According to DFT (PBEsol), Ga2 Na2 S1 Se3 (space group C2) has a calculated electronic band gap of 1.93 eV.
At the DFT (PBEsol) level, Pb3 Se1 Te2 (space group Immm) ((001) biaxial strain, ε = +1%) shows a calculated electronic band gap of 0.37 eV.
According to OFR2, Br1 Ca2 Cl1 H2 O2 (space group P3m1) has a calculated electronic band gap of 4.83 eV.
At the MS1 level, Br5 Cl1 Ge2 Sr1 (space group Cm) shows a calculated electronic band gap of 2.83 eV.
At the TASK level, Al1 As2 In5 Sb4 (space group P3m1) (remark: doubtful: so small a gap may close between the k-points) shows a calculated electronic band gap of 0.04 eV.
At the hybrid DFT (HSE06) level, As3 Ga4 In1 P2 (space group R3m) shows a calculated electronic band gap of 1.41 eV.
At the DFT (LDA) level, tantalum hemicarbide (space group R-3m) (with the lattice vectors of Zr2C) shows a calculated electronic band gap of 0.00 eV. Experimentally, unstrained Ta2C (hexagonal) has a band gap of 0 eV (metallic, no gap).
According to optB88-vdW, Al1 Ba1 Ga2 Zn2 (space group P-3m1) (with the lattice vectors of BaMgZn2Ga2) has a calculated electronic band gap of 0.00 eV.
At the vdW-DF-cx level, BaPt2Ga2 (space group I4/mmm) (on the lattice of BaAu2Ga2) shows a calculated electronic band gap of 0.00 eV.
According to r²SCAN+D3(BJ), Nb1 Se1 Si1 (space group P4/nmm) has a calculated electronic band gap of 0.00 eV.
According to DFT (r2SCAN), Sc2YGaN4 (space group R3m) has a calculated electronic band gap of 0.89 eV.
According to SCAN+rVV10, Ag2 Be1 Pb1 Se4 (space group I-4) (remark: doubtful: the gap is so narrow that the bands may be crossed or inverted) has a calculated electronic band gap of 0.07 eV.
At the BLYP level, Fe1 In1 Rh2 (space group Fm-3m) shows a calculated electronic band gap of 0.00 eV.
According to DFT (PBEsol), As3 B4 In1 P1 Sb1 (space group P1) has a calculated electronic band gap of 0.76 eV.
According to OFR2, Sc2RuNi (space group P4/mmm) has a calculated electronic band gap of 0.00 eV.
At the vdW-DF-C09 level, Cd1 Sc4 Sn4 Zn3 (space group Imm2) shows a calculated electronic band gap of 0.00 eV.
At the hybrid DFT (HSE06) level, CdZn7S7Se (space group P3m1) shows a calculated electronic band gap of 1.84 eV.
At the rVV10 level, In1 S3 Sb1 (space group C2/m) ((100) biaxial strain, ε = -0.5%) shows a calculated electronic band gap of 1.00 eV.
According to DD-PBE0, F3 Li3 Mo1 O3 (space group R3) (biaxially strained by +2% in the (0001) plane, cell otherwise fixed) has a calculated electronic band gap of 7.36 eV.
According to hybrid DFT (HSE06), Ba2 Cl2 Te1 (space group P-3m1) has a calculated electronic band gap of 3.75 eV.
According to M05-2X, Mg1 S1 Se7 Zn7 (space group P3m1) has a calculated electronic band gap of 5.07 eV.
According to HSEsol, Ga2 La1 Y1 Zn2 (space group P-3m1) has a calculated electronic band gap of 0.00 eV.
At the DFT (r2SCAN) level, Al3 N4 Sc1 (space group P3m1) shows a calculated electronic band gap of 3.38 eV.
At the HISS level, Hf1 Se4 Zr1 (space group C2/m) shows a calculated electronic band gap of 1.36 eV.